Q: What does PBE give for double perovskite calcium orthotellurate?
A: The formation energy per atom is -2.37 eV atom⁻¹.

Q: What does r²SCAN+U give for gillespite II (BaFeSi4O10)?
A: The formation energy per atom is -3.00 eV atom⁻¹.

Q: What does r²SCAN give for tetragonal Al2IrO6 (space group P42/mnm, no. 136)?
A: The formation energy per atom is -2.13 eV atom⁻¹.

Task: estimate the r²SCAN+rVV10 result for monoclinic chromous chloride (space group P21/c, no. 14).
Answer: formation energy per atom -1.45 eV atom⁻¹
Measurements on CrCl2 (Pnnm) find a formation enthalpy of -395 kJ/mol (298 K).

Task: estimate the r²SCAN+U result for monoclinic Na3FeF5 (space group C2/c, no. 15).
Answer: formation energy per atom -2.72 eV atom⁻¹

Q: What does rev-vdW-DF2 give for monoclinic ditellurium bromide (space group C2/m, no. 12)?
A: The formation energy per atom is -0.13 eV atom⁻¹.
Experimentally, Te2Br (phase not stated) has a formation enthalpy of -48.2 kJ/mol (298 K, e.m.f. of galvanic cells).

Task: estimate the r²SCAN result for Eu2PtAsCl (space group R3m).
Answer: formation energy per atom -1.67 eV atom⁻¹

Q: What does r²SCAN+rVV10 give for tetragonal Rb4Cu4Br11 (space group P4/mmm, no. 123)?
A: The formation energy per atom is -1.09 eV atom⁻¹.

Q: What does r²SCAN give for Ba3Fe2O6 (space group I4/mmm)?
A: The formation energy per atom is -2.43 eV atom⁻¹.

Task: estimate the r²SCAN+U result for Li3FeO4 (space group C2).
Answer: formation energy per atom -1.69 eV atom⁻¹

Task: estimate the r²SCAN result for BeP2 (space group I41/amd).
Answer: formation energy per atom -0.34 eV atom⁻¹

Q: What does r²SCAN+D4 give for (C2H2N4)(Cl2) (space group P-1)?
A: The formation energy per atom is 0.28 eV atom⁻¹.

Q: What does PBE give for cubic Laves phase CuBe2?
A: The formation energy per atom is -0.14 eV atom⁻¹.

Task: estimate the r²SCAN+D4 result for triclinic C2H6O2Se (space group P-1, no. 2).
Answer: formation energy per atom -0.38 eV atom⁻¹

Q: What does r²SCAN give for Ce2SbN2 (space group I4/mmm)?
A: The formation energy per atom is -1.50 eV atom⁻¹.

Task: estimate the r²SCAN result for orthorhombic Sc3P (space group Pnma, no. 62).
Answer: formation energy per atom -0.89 eV atom⁻¹

Q: What does r²SCAN give for cubic Ba2BiTaO6?
A: The formation energy per atom is -2.75 eV atom⁻¹.

Task: estimate the r²SCAN result for rhombohedral La3Au4 (space group R-3, no. 148).
Answer: formation energy per atom -0.90 eV atom⁻¹

Task: estimate the r²SCAN result for orthorhombic EuPd2Al (space group Cmcm, no. 63).
Answer: formation energy per atom -0.77 eV atom⁻¹

Q: What does PBE give for tetragonal Hf4NiCu (space group I422, no. 97)?
A: The formation energy per atom is -0.21 eV atom⁻¹.

Task: estimate the r²SCAN+D4 result for IrSeI (space group C2/m).
Answer: formation energy per atom -0.24 eV atom⁻¹

Task: estimate the PBE result for tetragonal Ni5Ge2B (space group I4/mcm, no. 140).
Answer: formation energy per atom -0.27 eV atom⁻¹

Q: What does r²SCAN+rVV10 give for tetragonal Tl2Cd3Se4 (space group P42/mcm, no. 132)?
A: The formation energy per atom is -0.54 eV atom⁻¹.

Q: What does r²SCAN give for magnesium metasilicate majorite?
A: The formation energy per atom is -2.99 eV atom⁻¹.
Experiment gives MgSiO3 (I41/a) a formation enthalpy of -1513 kJ/mol (garnet, 298 K).